[r²SCAN] amorphous In-Ga oxide (In:Ga = 1:1), O atom (bonded to 3 In and 1 Ga; 2.83 Å from the defect) at an O vacancy with one H 2.1 Å away (charge -1; as H on metal; the missing O was bonded to 3 Ga; the metals nearest to the vacant site are Ga at 1.7 Å, In at 1.7 Å, Ga at 2.7 Å, Ga at 3.3 Å and Ga at 3.4 Å) (remark: such values missed their lab check; a learned potential made the glass; metals trap two of the electrons, and in HSE06 such forms are almost never as stable as charge +1; includes a lasting rearrangement of the glass): ¹⁷O quadrupole coupling constant (C_Q) = -2.62 MHz, electric field gradient asymmetry parameter = 0.89
[r²SCAN] In-Ga-Zn oxide (amorphous, 1:3:2 metal atomic ratio), O atom (bonded to 1 Ga and 2 Zn at 1.82 to 1.99 Å) (the higher in coupling of 2 such), quenched sample no. 6, free of defects (remark: such values missed their lab check; a learned potential made the glass): ¹⁷O quadrupole coupling constant (C_Q) = 4.37 MHz, electric field gradient asymmetry parameter = 0.81
[r²SCAN] cubic In₂O₃, point defect Na_In, 6-coordinate In site, mean In–O bond length 2.19 Å, spin-only moments 1 μB (charge +1) and 0 μB (charge 0) (remark: the same atoms are lower as another defect; such barriers missed their lab check, and real ones can be far lower): ΔE_b for electron capture, q = +1 (classical, from potential energy curves along the configuration coordinate) = 0.00 eV
[r2SCAN+rVV10] WF₆ on the As-dimer-terminated GaAs(100)-(2×2) surface with one H on each dimer, molecularly adsorbed at 0.78 per nm² (remark: not checked against measurements): E_ad (negative values indicate attraction to the surface) = -0.40 eV
[HSE06 on r2SCAN+rVV10 geometries] Pca2₁ HfO₂ with 6.25% Ba on cation sites, compensated by vacancies on 3.12% of O sites, (111) film, +2% biaxial strain, Hf₃₀Ba₂O₆₂ SQS cell, homogeneous polarization switching via the tetragonal phase (remark: not checked against measurements; the tetragonal structure is distorted; the reversed state isn't stable): barrier to reach the tetragonal phase = 30.2 meV per formula unit
[harmonic transition-state theory on optB88-vdW//rev-vdW-DF2] the reaction AlH3(N(CH3)3)* → AlH3* + N(CH3)3* on Al-terminated θ-CuAl2(001) precovered with 2.2 Me-amd per nm², 1.83 nm² cell, Me-amd: N,N'-dimethylacetamidinate (remark: the same calculation in rev-vdW-DF2 missed its lab check on clean surfaces' barriers; the layer has a lower arrangement that the search missed; the layer rearranges into a higher form than its reference, and a lower one may exist; no saddle, and the path may rise further; may be too fast, as any rise to the separated fragments isn't counted): log10(k_1/s⁻¹), forward step, T = 200 °C = 1.7, log10(k_1/s⁻¹), forward step, T = 300 °C = 3.6, log10(k_1/s⁻¹), forward step, T = 400 °C = 5.0, log10 γ (reaction probability per gas-phase collision with the surface, no blocking by the layer, 300 °C) = -3.6
[DD-PBE0 on HSE06 geometries] AlN, Hᵢ–Mg_Al center, charge +1, spin 1/2, about Cs symmetry, nucleus: Mg with 4 N at 1.98 to 2.23 Å, part of the defect, 2.23 Å from the atom with the most spin (remark: the isotropic part lacks core polarization): ²⁵Mg isotropic hyperfine coupling constant = 10.6 MHz, ²⁵Mg axial hyperfine parameter b (A∥ = a + 2b) = -1.85 MHz
[HSE06] In vacancy near the In-terminated InP(001)/Al₂O₃ interface, InP side of interface 1 (upper cation-terminated (001) face, against Al₂O₃), 1.2 Å deep, coordinated by 2 O + 2 P (remark: one site in one model; a metastable level; the defect moves or rebonds away from this site; a charge may be bound only by the small cell; this method missed its lab check): vertical charge transition level above the InP VBM (charge +3 → +2) = 1.43 eV, E(q = +2, geometry of q = +3) − E(q = +2, relaxed geometry) = 0.71 eV, vertical charge transition level above the InP VBM (charge +2 → +3) = 0.07 eV, E(q = +3, geometry of q = +2) − E(q = +3, relaxed geometry) = 0.64 eV, mass-weighted displacement ΔQ between charge states +3 and +2 = 8.5 amu^½ Å
[harmonic transition-state theory on r2SCAN+rVV10//rev-vdW-DF2] AlH₂(acac)* to AlH(acac)* + H* conversion on the (0001) surface of cobalt, acac: acetylacetonate (remark: the same calculation in rev-vdW-DF2 missed its lab check on barriers): lg(k_rev/s⁻¹) at 300 °C, site-normalised, unit coverages = 2.5, log₁₀ of the surface reaction probability per collision from the gas phase at 300 °C = 0.0
[r2SCAN ΔSCF on r2SCAN+rVV10 geometries] bare monoclinic HfO2(001), C atom (bonded to 2 O, and to O and Hf of the surface) of intact adsorbed CO2, coverage 0.95 per nm² (remark: not checked against measurements; the surface is metastable, as it has a lower form): initial-state part of BE(C 1s) − BE(1s of C bonded to 2 O in CO₂ gas) = 1.15 eV
[rev-vdW-DF2] N(CH3)2 adsorbed on Si-terminated TaSi2(10-12) precovered with 11.8 Si per nm², 1.53 nm² cell: net Bader charge of the adsorbate = -0.71 e, change in work function due to adsorption = -0.45 eV, top harmonic vibrational frequency of the adsorbed species = 3003 cm⁻¹
[DD-RSH-CAM] ferroelectric TaLiO₃, point defect Sc_Li: nearest-neighbour Sc–O distance, charge state +2 = 2.06 angstrom, displacement of Sc from the lattice site in charge state +2 = 0.03 angstrom, nearest-neighbour Sc–O distance, charge state +1 = 2.06 angstrom, displacement of Sc from the lattice site in charge state +1 = 0.10 angstrom
[HSE06] interstitial O near the orthorhombic HfO₂(100)/amorphous SiO₂ interface, 0.1 Å into the orthorhombic HfO2 from interface 1, bonded to 4 Hf at charge +1, bonded to 3 Hf at charge -2 (remark: one site in one model; its depth differs with its charge): total spin magnetic moment (q = -2) = 0.00 μB, nearest-neighbour distance of the O atom (O–Hf), q = -2 = 1.993 angstrom, intrinsic atomic orbital (IAO) partial charge of O in charge state -2 = -0.73 e
[rev-vdW-DF2//r2SCAN+rVV10] SiO₂(101) (α-cristobalite, 4.9 single silanols/nm²), reaction O-H* + Si3H8 → O-SiH2(SiH3)* + SiH4 (first ligand exchange), in-plane supercell area of 1.63 nm² (remark: not checked against measurements): reactant adsorption energy (negative if bound) = -0.47 eV, E(separated products) − E(separated reactants) = -0.89 eV, ΔE_rxn (separated reactants → separated products, best site found) = -0.96 eV, pre-desorption reaction energy E_rxn (vs. separated reactants) = -1.11 eV, ΔE_des (gaseous product) = 0.22 eV
[rev-vdW-DF2//r2SCAN+rVV10] clean Ge(111)-2×2 with adatoms, reaction Si4H10(g) → Si2H5* + Si2H5* (dissociative adsorption; Si2H5 goes to the Ge rest atom and Si2H5 to the Ge adatom) at an adatom and the nearest rest atom (bare Ge and bare Ge), 1.66 nm² cell (remark: not checked against measurements): adsorption energy before reaction (negative if bound) = -0.56 eV, reaction energy relative to the separated reactants = -1.21 eV
[r2SCAN-D4/SMD//B3LYP-D4 with 12 explicit outer waters] reaction [Ca(C₂H₅O₇P₂)(H₂O)₆]⁻(aq) ⇌ [Ca(C₂H₄O₇P₂)(H₂O)₅]²⁻(aq) + H₂O + H⁺(aq), ligand, in any protonation state: 1-hydroxyethane-1,1-diphosphonate (remark: the same calculation in ωB97M-V/SMD missed its lab check; the method's mean absolute error on like measurements is 2.6 log units): pKa (25 °C) = 8.5